First-principles data

Crystal  Case  Functional  Remark  Result
gaseous InBr2I  name: dibromoiodoindium  B2GP-PLYP-D3(BJ)//ωB97X-D3(BJ)  not checked against measurements; probably a little low, as the bonds to iodine come out too short  vertical electron affinity 1.25 eV; anion vertical detachment energy 3.22 eV
gaseous IrF6  name: iridium hexafluoride  PBE0-D3(BJ)//ωB97X-D3(BJ)  not checked against measurements; includes a large, rough spin-orbit shift  vertical electron affinity 5.36 eV; adiabatic electron affinity 5.61 eV; anion vertical detachment energy 5.95 eV
gaseous NiF  name: nickel monofluoride  ωB97M-V//ωB97X-D3(BJ)  not checked against measurements; not a one-electron transition, so may not be a spectrum's first strong band  vertical electron affinity 1.27 eV
gaseous CoI(CO)  name: carbonyliodocobalt  ωB97M-V//ωB97X-D3(BJ)  not checked against measurements; spin-contaminated; probably a little low, as the bonds to iodine come out too short  vertical electron affinity 1.45 eV; anion vertical detachment energy 1.99 eV
gaseous AlH2Cl  name: chlorodihydridoaluminium  B2GP-PLYP-D3(BJ)//ωB97X-D3(BJ)  not checked against measurements  vertical electron affinity 0.02 eV; adiabatic electron affinity 0.54 eV; anion vertical detachment energy 1.44 eV
gaseous MnCp(NH2)  name: amido(cyclopentadienyl)manganese  B2GP-PLYP-D3(BJ)//ωB97X-D3(BJ)  not checked against measurements; spin-contaminated; an electronic state is unsure  vertical electron affinity -0.15 eV
gaseous S2Cl2  name: disulfur dichloride  B2GP-PLYP-D3(BJ)//ωB97X-D3(BJ)  not checked against measurements  vertical electron affinity 0.49 eV; anion vertical detachment energy 3.53 eV
gaseous BaI2  name: barium diiodide  CCSD(T)//ωB97X-D3(BJ)  not checked against measurements; probably a little low, as the bonds to iodine come out too short  vertical electron affinity 1.07 eV; anion vertical detachment energy 1.18 eV
gaseous RuO4  name: ruthenium tetroxide  ωB97M-V//ωB97X-D3(BJ)  not checked against measurements; unsure, as CCSD(T) disagrees  vertical electron affinity 2.95 eV; adiabatic electron affinity 3.34 eV
gaseous Ir(CO)(NO)  name: carbonyl(nitrosyl)iridium  ωB97M-V//ωB97X-D3(BJ)  not checked against measurements  vertical electron affinity 1.21 eV
gaseous Ni(EtCp)F  name: (ethylcyclopentadienyl)fluoronickel  PBE0-D3(BJ)//ωB97X-D3(BJ)  not checked against measurements; the double hybrid and the other functionals disagree  vertical electron affinity 0.85 eV; adiabatic electron affinity 1.11 eV; anion vertical detachment energy 1.67 eV
gaseous SnF3I  name: trifluoroiodotin  CCSD(T)//ωB97X-D3(BJ)  not checked against measurements; probably a little low, as the bonds to iodine come out too short  vertical electron affinity 1.39 eV; anion vertical detachment energy 3.59 eV
gaseous FeI  name: iron monoiodide  PBE0-D3(BJ)//ωB97X-D3(BJ)  not checked against measurements; a ground state's spin is unsure; probably a little low, as the bonds to iodine come out too short  vertical electron affinity 1.62 eV
gaseous NiCl  name: nickel monochloride  r2SCAN-D4//ωB97X-D3(BJ)  not checked against measurements; not a one-electron transition, so may not be a spectrum's first strong band  vertical electron affinity 1.62 eV
gaseous Co(SiH3)  name: (silyl)cobalt  B2GP-PLYP-D3(BJ)//ωB97X-D3(BJ)  not checked against measurements; the double hybrid and the other functionals disagree; an electronic state is unsure  vertical electron affinity -0.06 eV
gaseous IrI4  name: iridium tetraiodide  CCSD(T)//ωB97X-D3(BJ)  not checked against measurements; probably a little low, as the bonds to iodine come out too short  vertical electron affinity 3.37 eV